Calculated properties

MnZr4P (P4/mcc, #124) | PBE | lattice constant a 6.449 Å | lattice constant c 5.481 Å
Cu4Ag (C2/m, #12), (100) plane strained biaxially by +1% | r2SCAN | lattice constant a 8.872 Å | lattice constant b 2.707 Å | lattice constant c 6.499 Å | density 9.428 g/cm³ | mean distance to the nearest neighbour 2.521 Å | shortest distance from Ag to its first shell of neighbours 2.661 Å
In2GaP2Sb (I4mm) | PBE | lattice constant a 4.054 Å | lattice constant c 16.70 Å | density 5.845 g/cm³ | mean distance to the nearest neighbour 2.653 Å
WTaCN (Pmm2, #25) | PBE | lattice constant a 2.871 Å | lattice constant b 2.955 Å | lattice constant c 5.099 Å | density 15.01 g/cm³ | mean distance to the nearest neighbour 2.205 Å | shortest distance from Ta to its first shell of neighbours 2.245 Å